r2SCAN run on triclinic SrSbVO5 (P-1, No. 2), -2% (100) biaxial strain (remark: doubtful) finished: effective mass of electrons = 2.53 m₀